Compound, Symmetry, Case, Functional, Remark, Result, expt.
MnVP2, "P-3m1, #164", -, SevenNet-0 (machine-learned potential), doubtful: it relaxed to a cell whose proportions differ from the given one's by over 8%, E_form -0.68 eV atom⁻¹, -
WMoSSe3, "P3m1, #156", -, PBE+D3(BJ), -, average volume per atom 19.1 Å³ per atom, -
SnC2Si9, "P3, #143", (0001)-plane biaxial strain: +1%, GFN1-xTB (tight binding), doubtful, conduction-band effective mass 0.53 m0, -
MgHgB4C4, "P2/m, #10", -, GGA-PBE, -, density of states within about 0.2 eV of the Fermi energy 0.295 states/eV per atom, -
Y6Ni16Si7, Fm-3m, -, GGA-PBE, -, a 11.75 Å, -
sellaite (MgF2), -, -, GGA-PBEsol, -, mass per unit volume 3.142 g/cc; mean nearest-neighbour distance 1.989 Å; a 4.637 Å; c-axis length 3.063 Å; average Mg-site bond length (6 nearest neighbors) 1.998 Å, "density = 3.1 g/cm³ (sellaite), a = 4.621, c = 3.05 Å (sellaite, rutile type, 291 K, X-ray diffraction)"
Sn3Se2Te, "P-3m1, #164", (0001)-plane biaxial strain: -1.5%, GGA-PBEsol, -, lowest zone-center optical phonon frequency (negative if imaginary) 27.89 cm-1, -
YSc3InN5, "Cm, #8", -, DFT-LDA, -, theoretical bandgap energy 0.61 eV, -
InSe, -, 2D sheet, r2SCAN+D4+SOC, -, electron affinity 4.20 eV, -
GaB2N2Sb, "Cm, #8", keeping the AlB2N2Sb lattice, r²SCAN, doubtful, density of states within about 0.2 eV of the Fermi energy 0.131 states/eV per atom, -
Pd6SiGe2, "P3, #143", (0001)-plane biaxial strain: +2.4%, DFT-LDA, -, density of states within about 0.2 eV of the Fermi energy 0.226 states/eV per atom, -
Cu6Ir3Pt, "P-6m2, #187", under an applied pressure of 4 GPa, DFT-LDA, -, average volume per atom 12.3 Å³ per atom, -
Ge5Si3, Cm, +4.5% uniaxial strain along [100], GFN1-xTB (tight binding), -, "energy relative to the unstrained structure 15.52 meV per atom; σ (uniaxial, tension positive) 4.585 GPa", -
VN, "P63/mmc, #194", "biaxially strained by -3% in the (0001) plane, cell otherwise fixed", GGA-PBEsol, without LO-TO splitting, highest Γ-point phonon frequency 693 cm-1, -
Ag2CoGeO4, "P-3m1, #164", (10-10)-plane biaxial strain: -1%, PBE+D3(BJ), -, c-axis length 14.41 Å; mass per unit volume 6.755 g/cc; mean nearest-neighbour distance 2.006 Å; minimum first-shell distance around Co 1.897 Å; first-shell Co bond distance (max.) 1.906 Å; lattice strain perpendicular to the (10-10) planes 0.409 %, -
Hg4S3Te, "I-42m, #121", (001)-plane biaxial strain: +2.4%, GGA-PBEsol, -, average volume per atom 27.9 Å³ per atom, -
YSc6InN8, "C2/m, #12", -, PET-OMAD-S (machine-learned potential), -, average volume per atom 11.7 Å³ per atom, -
zincblende SiGe, -, -, GGA-PBEsol, -, polycrystalline shear modulus in the Voigt-Reuss-Hill approximation 57.50 GPa; VRH Young's modulus 139.5 GPa; energy relative to the I-4m2 phase 0.00 meV per atom, -
MgZnO2, "R-3m, #166", "ε = +2% along [0001], all other strain components zero", PBEsol+D3, -, "energy relative to the unstrained structure 3.815 meV per atom; σ (uniaxial, tension positive) 6.334 GPa", -
TiMoNb3Ru5, "Pm, #6", under uniaxial strain of +1% in the [100] direction, MACE-MPA-0 (machine-learned potential), -, "energy relative to the unstrained structure 0.803 meV per atom; σ (uniaxial, tension positive) 1.598 GPa", -
SbRuFe2O6, "R3, #146", -, GGA-PBE, -, E_form -1.02 eV atom⁻¹, -
CaPbTe2, "P4/mmm, #123", (001)-plane biaxial strain: +1.6%, DFT-LDA, -, hole effective mass (harmonic mean over directions) 0.153 m0; energy relative to the unstrained structure 6.009 meV per atom; average in-plane stress (tensile positive) 1.874 GPa, -
CoCuAl5, "Cm, #8", "ε = +2.4% along [010], all other strain components zero", DFT-LDA, -, "density of states within about 0.2 eV of the Fermi energy 0.368 states/eV per atom; energy relative to the unstrained structure 5.749 meV per atom; σ (uniaxial, tension positive) 5.331 GPa", -
HgBr2, -, 2D sheet, GGA-PBEsol, -, conduction-band effective mass 0.52 m0, -
Mg3Na2P2S, "P4/mmm, #123", -, r²SCAN, -, average volume per atom 19.0 Å³ per atom, -
CsCl-type BeNi, -, -, GGA-PBEsol, without LO-TO splitting, highest Γ-point phonon frequency 501 cm-1, -
CuAu-ordered InGaP2, P-4m2, -, LAK, -, theoretical bandgap energy 1.63 eV, InGaP2 (phase not stated): band gap = 1.83 eV (p-type)
Ti2Pt2AlP, "R3m, #160", -, GGA-PBE, -, conduction-band effective mass 0.56 m0, -
RhCoCuNi, "C2, #5", -, GGA-PBE, -, net spin moment 0.82 μ_B/atom, -
CuGaSiO4, Cc, +3% biaxial strain in the (001) plane, r²SCAN, -, conduction-band effective mass 1.10 m0, -
HfSnO4, "R-3m, #166", -, HSE, -, theoretical minimum vertical band gap 4.367 eV, -
In2AlB3As6, "P-6, #174", -, rev-vdW-DF2, -, E_form 0.43 eV atom⁻¹, -